an extra Ni atom in amorphous Y2Si2O7, charge -1, Fermi level at mid-gap, mean over cells' lowest sites; r2SCAN+rVV10 on r2SCAN geometries (remark: not checked against measurements; a learned potential made the glass); heat of solution relative to bulk Ni 2.96 eV; formation energy with μ_Ni set to the energy of an isolated Ni atom -1.88 eV
amorphous NbN with one added Mg atom, initially placed in the largest voids and relaxed, averaged over sites; RPBE on r2SCAN geometries (remark: not checked against measurements; a learned potential made the glass; an estimate, as the glass settled further at some sites; the glass settled further at some sites); heat of solution relative to bulk Mg 0.28 eV
IrSi (Pnma), Cl at an interstitial site (Clᵢ), lowest-energy site, Cl referenced to gas-phase Cl₂; PBEsol on rescaled r2SCAN geometries (remark: not checked against measurements; the small cell strains the interstitial, raising its energy); solution energy without ZPE correction 4.58 eV; impurity solution energy after r2SCAN zero-point correction 4.62 eV
B₂Ti (P6/mmm), V_B–Cl complex, Cl coordinated by 3 B and 6 Ti, vacancy formation energy included, Cl referenced to Cl₂ gas and removed B to elemental B; PBEsol on rescaled r2SCAN geometries (remark: not checked against measurements); solution energy without ZPE correction 8.14 eV; impurity solution energy after r2SCAN zero-point correction 8.18 eV
interstitial Ta in a-SiN:H with 20 at.% H, defect charge +2, EF at mid-gap, mean over cells (lowest-energy site in each); PBEsol on r2SCAN geometries (remark: not checked against measurements; the glass is a bond-switching model; the glass settled further in some cells); heat of solution relative to bulk Ta 3.21 eV; formation energy with μ_Ta set to the energy of an isolated Ta atom -5.72 eV
Ni₂Si (Pnma), V_Ni–He complex, He at V_Ni, lowest-energy of the inequivalent Ni sites, CN = 5 Si + 8 Ni, E_f of V_Ni included, μ_He from He gas, μ_Ni from pure Ni; RPBE on rescaled r2SCAN geometries (remark: not checked against measurements); solution energy without ZPE correction 2.98 eV; impurity solution energy after r2SCAN zero-point correction 3.09 eV
amorphous Zr2Al2O7, one triplet O2 molecule, at one cell's lowest site, centred 1.71 Å from the nearest atom of the undisturbed glass, closest contact O to O 2.21 Å; r2SCAN+rVV10 (remark: not checked against measurements; a learned potential made the glass; the search can miss sites where the gas takes an electron or reacts; the gas is partly an ion, which semilocal DFT favours; some of the gas's spin passes to the glass); solution energy (relative to the free gas, negative if bound) 1.52 eV; change in zero-point energy on dissolution 0.06 eV
amorphous ZrO₂ with one added Sn atom, defect charge +4, EF at mid-gap, mean over cells (lowest-energy site in each); r2SCAN+rVV10 on r2SCAN geometries (remark: not checked against measurements; a learned potential made the glass); heat of solution relative to bulk Sn -0.64 eV; formation energy with μ_Sn set to the energy of an isolated Sn atom -4.03 eV
extra Pt atom in organosilicate glass (SiCOH) whose bridges are one-quarter CH₂, defect charge +2, EF at mid-gap, mean over cells (lowest-energy site in each); r2SCAN+rVV10 on r2SCAN geometries (remark: not checked against measurements; the glass is a bond-switching model); heat of solution relative to bulk Pt 6.77 eV; formation energy with μ_Pt set to the energy of an isolated Pt atom 0.66 eV
NZr (Fm3̄m), Zr-site Be (BeZr), chemical potentials bounded by the elemental phases or spontaneous vacancy formation, competing compounds not considered; optB86b-vdW on r2SCAN geometries (remark: not checked against measurements); heat of solution of bulk beryllium at the Zr-rich limit 2.72 eV; heat of solution of bulk beryllium at the N-rich limit -0.10 eV
Mo₃Si (Pm3̄n), Si-site Bi (BiSi), chemical potentials bounded by the elemental phases or spontaneous vacancy formation, competing compounds not considered; r²SCAN (remark: not checked against measurements); heat of solution of bulk bismuth at the Mo-rich limit 2.52 eV; heat of solution of bulk bismuth at the Si-rich limit 3.84 eV
Ti (P63/mmc), Cr on Ti's site; PBEsol on r2SCAN geometries (remark: not checked against measurements); dissolution energy of Cr, referenced to bulk Cr 0.95 eV